Calculated properties

Sr2BaCaMg2P2As2 [Cm] by r2SCAN → mean electronic relative permittivity 7.423, long-wavelength refractive index (mean over directions) 2.724
Sc3In3GaN7 (scandium indium gallium nitride) [R3m], biaxially strained by +0.5% in the (0001) plane by PBEsol (remark: doubtful) → mean electronic relative permittivity 10.29, long-wavelength refractive index (mean over directions) 3.207
Mg2SiO4 [Fd-3m] by PBEsol → mean electronic relative permittivity 3.112, long-wavelength refractive index (mean over directions) 1.764, birefringence (extraordinary less ordinary index) 0.000; vs lab value: Mg2SiO4 (forsterite, Pnma): refractive index = 1.63 (at 589 nm, single listed value), size of the birefringence = 0.035 (at 589 nm, gamma minus alpha)
AlGa2P2N [I-4m2] by PBEsol (remark: doubtful) → mean electronic relative permittivity 10.09, long-wavelength refractive index (mean over directions) 3.176
MgCd2F6 (magnesium cadmium fluoride) [P-31m] by PBEsol → mean electronic relative permittivity 2.519, long-wavelength refractive index (mean over directions) 1.587, birefringence (extraordinary less ordinary index) -0.064
AcLaLi4K2As4 [C2/m] by PBEsol (remark: doubtful) → mean electronic relative permittivity 9.389, long-wavelength refractive index (mean over directions) 3.064
BiLuAgLiTe4 [P2/m] by HLE16 → mean electronic relative permittivity 11.98, long-wavelength refractive index (mean over directions) 3.462
Zn5MgS2Se2Te2 [C2] by PBEsol (remark: doubtful) → mean electronic relative permittivity 7.170, long-wavelength refractive index (mean over directions) 2.678
Mg2Zn2SO3 [Cm] by r2SCAN → mean electronic relative permittivity 3.986, long-wavelength refractive index (mean over directions) 1.996
KNaYScTe4 [P2/m] by PBEsol+D3(BJ)-ATM (remark: doubtful) → mean electronic relative permittivity 8.479, long-wavelength refractive index (mean over directions) 2.912
Ag4Cl3Br [I-42m] by r2SCAN+D3(BJ)-ATM → mean electronic relative permittivity 3.678, long-wavelength refractive index (mean over directions) 1.918
Ag2Ba2IBr5 [Cm] by PBEsol → mean electronic relative permittivity 4.076, long-wavelength refractive index (mean over directions) 2.019
CdSiF6 [Fm-3m], pressure: 16 GPa by LDA → mean electronic relative permittivity 2.014, long-wavelength refractive index (mean over directions) 1.419, birefringence (extraordinary less ordinary index) 0.000
CdAgCl3 (cadmium silver chloride) [P-31m] by r2SCAN+D4 → mean electronic relative permittivity 3.556, long-wavelength refractive index (mean over directions) 1.886, birefringence (extraordinary less ordinary index) -0.121
Fr2AgBiBr2Cl4 [I4/mmm] by r2SCAN+D3(BJ)-ATM → mean electronic relative permittivity 4.122, long-wavelength refractive index (mean over directions) 2.030
Ba2CuAgO8 (barium copper silver oxide) [P1] by PBEsol (remark: doubtful: it relaxed to a cell whose proportions differ from the given one's by over 8%) → mean electronic relative permittivity 6.938, long-wavelength refractive index (mean over directions) 2.634
Cs2KNaOI2 [Immm] by HLE16 → mean electronic relative permittivity 2.470, long-wavelength refractive index (mean over directions) 1.572
Ba2SnO4 [Pbam] by PBEsol → mean electronic relative permittivity 4.447, long-wavelength refractive index (mean over directions) 2.109
NaBeAs (sodium beryllium arsenide) [P6_3/mmc] by r2SCAN → mean electronic relative permittivity 7.076, long-wavelength refractive index (mean over directions) 2.660
CaPb2Te3 (calcium lead telluride) [Immm] by PBEsol (remark: doubtful: it relaxed to a cell whose proportions differ from the given one's by over 8%) → mean electronic relative permittivity 16.72, long-wavelength refractive index (mean over directions) 4.089
Ta2O5 [Pmmn], +4.5% biaxial strain in the (001) plane by r2SCAN → mean electronic relative permittivity 4.967, long-wavelength refractive index (mean over directions) 2.229; vs lab value: unstrained Ta2O5 (phase not stated): electronic permittivity = 4.84 (refractive index squared), refractive index = 2.28 (at 400 nm)
GaRbGeBr6 [P312], constrained to the RbScGeBr6 lattice by r2SCAN → mean electronic relative permittivity 3.422, long-wavelength refractive index (mean over directions) 1.850
K2SrCd2S4 (potassium strontium cadmium sulfide) [C2/m] by r2SCAN → mean electronic relative permittivity 4.085, long-wavelength refractive index (mean over directions) 2.021
RbKNaAs (rubidium potassium sodium arsenide) [F-43m] by PBEsol (remark: doubtful) → mean electronic relative permittivity 8.230, long-wavelength refractive index (mean over directions) 2.869